Calculated properties

compound & symmetry & system & method & electron affinity χ [eV] \\
\hline
BaGaGeH (11-20) surface & P3m1 & 10.8 Å slab & GGA-PBEsol & 3.3 \\
scheelite YNbO4 (001) surface & - & 10.9 Å slab & HSE & 2.9 \\
Cd2SnSiP4 (100) surface & I-4 & 14.4 Å slab & GGA-PBEsol & 4.1 \\
SrAs (11-20) surface & P-6m2 & 9.6 Å slab & r²SCAN & 2.2 \\